| Compound | Symmetry | Case | Method | Remark | Result |
|---|---|---|---|---|---|
| Si(100)-(2×1):F with one F per dimer Si atom | - | recoil ejection of SiF from the surface, recoil: 8.553 eV to whole SiF, direction: outward normal, Si-Si bonds to surface: 3, depth of group's Si below highest atom: 1.51 Å, cell: 1.18 nm², temperature: 0 K, one trajectory | r²SCAN molecular dynamics | - | attractive force drawing SiF back to the surface after 8.97 fs 3.48 eV/Å; attractive force drawing SiF back to the surface after 18.77 fs 4.63 eV/Å; attractive force drawing SiF back to the surface after 30.52 fs 2.24 eV/Å; attractive force drawing SiF back to the surface after 45.05 fs 1.12 eV/Å; attractive force drawing SiF back to the surface after 60.59 fs 1.08 eV/Å; attractive force drawing SiF back to the surface after 80 fs 0.93 eV/Å |
| F doping on the O site in an amorphous Al$_2$O$_3$ capacitor stack with W(110) electrodes on both sides | - | 1.9 Å from the outermost electrode layer at interface 1, site with 1 Al + 3 W nearest neighbours, areal density 8.8×10¹³ cm⁻² | LAK | one site in one model; not checked against measurements | formation energy with E$_F$ at the electrode Fermi level, relative to F$_2$ and O$_2$ molecules -0.06 eV |
| gaseous InMe2(GeH3)⁻ | - | doublet, anion of: (germyl)dimethylindium | ωB97X-D3(BJ) | - | In–C interatomic distance (central atom to ligand) 2.218 Å; interatomic distance d(In-Ge) 2.640 Å; angle between two In–C bonds 109 degrees; C–In–Ge angle 108 degrees |
| gas-phase dissociative ionization e⁻ + ReO2(NMe2) → ReO(NMe2) + O⁺ + 2 e⁻ | - | - | r²SCAN-D4//ωB97X-D3(BJ) | not checked against measurements | E$_{th}$ (thermochemical, 0 K) 21.20 eV |
| alpha-Al2O3 | R-3c | interstitial Cu, charge +1 | r²SCAN | such values missed their lab check, which had only other elements | initial-state chemical shift of the Al 2p binding energy with respect to the defect-free host, averaged over 2 atoms located 2.2 Å from the center of the defect 0.64 eV; initial-state chemical shift of the Al 2p binding energy with respect to the defect-free host, averaged over 6 atoms located 2.8 Å from the center of the defect 0.51 eV |
| added Mo atom in a-Nb$_2$O$_5$ | - | q = +5, ensemble mean over amorphous models, lowest-energy site in each | r²SCAN | a learned potential made the glass | Q$_B$(Mo) 2.58 e; spin moment of the whole cell (N↑ − N↓) 1 μB |
| aqueous-phase [In(C$_3$H$_4$N$_2$)(OH)(H$_2$O)$_4$]2+ | - | octahedral, singlet, ligand bound by 1 ring N, protonated at ring N; ligand, in any protonation state: imidazole | ωB97M-V/SMD//B3LYP-D4 with no outer waters | - | intrinsic atomic orbital (IAO) charge of the In atom 1.62 e; intrinsic atomic orbital charge on the imidazole ligand 0.32 e; average IAO charge per water ligand 0.17 e; IAO charge on the hydroxide ligand -0.60 e; intrinsic atomic orbital (IAO) charge of the most positive hydrogen 0.440 e |
| reaction CuCl* + Al* → AlCl* + Cu* on Al-terminated θ-CuAl2(001) precovered with 15.7 Al per nm² | - | 1.46 nm² surface supercell | RPBE//rev-vdW-DF2 | the surface itself rearranges; an adsorbed state may be short-lived; the barrier may be too low, as DFT didn't follow the whole path; only an estimate, as no saddle converged | reverse E$_a$ relative to isolated adsorbed products 0.87 eV |